Computed values

Formula; Functional; Remark; Result
gallium(010)/monolayer tin selenide; r2SCAN+rVV10; the sheet didn't stay whole; "work per unit area to rigidly separate the interface 0.933 J/m2; interface distance d 2.56 Å; contact work function 4.76 eV; change in vacuum level upon adsorption of the 2D material -0.657 eV"
film of rhombohedral NaRhO2(0001) on trigonal hafnium diselenide (0001); r2SCAN+rVV10; -; "interfacial work of separation 0.753 J/m2; shortest interfacial contact distance 2.96 Å; interface dipole barrier -3.55 eV"
film of stannite silver zinc tin sulfide (001) on tetragonal InGaP2(001) [zincblende (100)]; r2SCAN+rVV10; -; "interfacial work of separation 1.40 J/m2; shortest interfacial contact distance 2.41 Å; interface dipole barrier -0.180 eV"
film of tetragonal zinc cyanamide (110) on cubic carbon(111); r2SCAN+rVV10; -; shortest interfacial contact distance 1.47 Å